Simulation summary

Formula	Space group	Theory	Result
C₁₂H₁₀Ho₂O₁₆	P-1	r2SCAN+rVV10	mean Bader basin volume (Ho) 12.5 Å³; mean Bader basin volume (H) 2.6 Å³; mean Bader basin volume (C) 7.5 Å³; mean Bader basin volume (O) 15.1 Å³
TlAg2SnBr8	P-1	r2SCAN+rVV10	computed least direct gap 0.29 eV; computed band gap with spin-orbit coupling 0.18 eV